Simulation summary

r²SCAN+rVV10 predicts that AgBi4Rh7SnSe11 in R3 has a ρ of 9.05 g/cm^3 and a cohesive energy of 4.12 eV atom⁻¹.
HSE gives Ca2LaBiTe2 in P-3m1 a computed energy band gap of 0.72 eV.
Boltzmann equation in PET-MAD, on a structure that the potential relaxed and DFT didn't predicts that Y3CoO6 in R-3 (temperature: 300) has a directionally averaged lattice contribution to the thermal conductivity at 300 K (MLFF + BTE) of 10.16 W/(m K), a phonon thermal conductivity in the direction of highest conductivity at 300 K from Boltzmann transport calculations with an ML potential of 11.09 W/(m K), a phonon thermal conductivity κph in the direction where it is lowest, from the Boltzmann equation with an ML potential at 300 K of 8.30 W/(m K), a κL anisotropy (max/min) at 300 K from the phonon BTE with an ML potential of 1.34, a directionally averaged lattice thermal conductivity κL of the isotopically pure crystal at 300 K from the phonon BTE with an ML potential of 10.16 W/(m K) and a mean relative phonon linewidth at 300 K (BTE, machine-learning potential) of 1.34 %.
r²SCAN gives Ag2SiP2 in I-42d a magnetic moment of 0.00 Bohr magnetons per atom.
r²SCAN predicts that MgAuZn in P4/nmm has an ωp,mid/ωp,max (principal values) of 1, a solar absorptance αs (flat surface) of 16 %, a light transmittance τv of a layer of thickness 10 nm under daylight illumination of 30 %, a plasmonic FOM (−Re ε/Im ε) at 300 nm of 1.00, a reflectance at 300 nm of 58 % and a reflectance difference between polarizations at 300 nm of 4 points.
r²SCAN predicts that Sc2Ti3O9 in Cmc21 has a magnetic moment of 0.00 Bohr magnetons per atom.
r²SCAN gives the (120) surface of Sc2Si3 in Fdd2 a specific surface energy of 1.10 J/m².
r²SCAN+D4 gives CdSb2I2 in R-3m a bulk modulus of 17 GPa.